First-principles data

wurtzite ZnO (P63mc), +1% uniaxial strain along [0001]
functional: DFT-PBEsol
E_strained − E_unstrained: 0.486 meV/atom
uniaxial normal stress (compression negative): 1.418 GPa

Mg2Si (Fm-3m), +1.5% uniaxial strain along [001]
functional: PET-OMat-S (machine-learned potential)
E_strained − E_unstrained: 1.779 meV/atom
uniaxial normal stress (compression negative): 1.728 GPa

beta-LiAl (Fd-3m), +1.5% uniaxial strain along [111]
functional: DFT-r2SCAN
E_strained − E_unstrained: 1.342 meV/atom
uniaxial normal stress (compression negative): 1.805 GPa

tetragonal Ti₂Ag (I4/mmm, no. 139), -1.5% equibiaxial strain in (001)
functional: PET-OMAD-S (machine-learned potential)
E_strained − E_unstrained: 1.684 meV/atom
average of the two in-plane principal stresses (tension taken as positive): -1.271 GPa

tetragonal TiCd (P4/nmm, no. 129), +2% equibiaxial strain in (001)
functional: DFT-PBEsol
remark: doubtful
E_strained − E_unstrained: 6.522 meV/atom

ZB InP, [111] axis strained uniaxially by -2%
functional: DFT (LDA)
E_strained − E_unstrained: 3.455 meV/atom
uniaxial normal stress (compression negative): -2.200 GPa

trigonal SiC (P3m1, no. 156), +1.5% equibiaxial strain in (0001), other strain components zero
functional: PBE+D3(BJ)
E_strained − E_unstrained: 8.250 meV/atom
average of the two in-plane principal stresses (tension taken as positive): 8.001 GPa

tetragonal CaC₂ (I4/mmm, no. 139), +2.4% equibiaxial strain in (100)
functional: optB88-vdW
E_strained − E_unstrained: 9.370 meV/atom
average of the two in-plane principal stresses (tension taken as positive): 3.847 GPa

LaSF (P4/nmm), -1.5% biaxial strain in the (001) plane
functional: DFT (LDA)
E_strained − E_unstrained: 4.432 meV/atom
average of the two in-plane principal stresses (tension taken as positive): -2.644 GPa

InBN2 (P-4m2), -0.5% biaxial strain in the (001) plane
functional: DFT-PBE
E_strained − E_unstrained: 0.546 meV/atom
average of the two in-plane principal stresses (tension taken as positive): -1.725 GPa

β-Sn (I41/amd), +0.8% biaxial strain in the (001) plane
functional: PBE+D3(BJ)
remark: doubtful
E_strained − E_unstrained: 0.917 meV/atom

β-PdCu, -1.5% equibiaxial strain in (110)
functional: PET-OMAD-S (machine-learned potential)
E_strained − E_unstrained: 5.814 meV/atom
average of the two in-plane principal stresses (tension taken as positive): -4.982 GPa